First-principles data

crystal & space group & system & theory & remark & result \\
\hline
YLu$_{3}$S$_{4}$Te$_{2}$ & No. 5 & - & HLE17 & - & calculated bandgap energy 2.45 eV \\
AgSbS2 & P-1 & Mn substituting for Ag (2-fold site), 1 in 8 & TM & doubtful: it includes the strain energy of another functional's geometry & energy of substitution 0.16 eV \\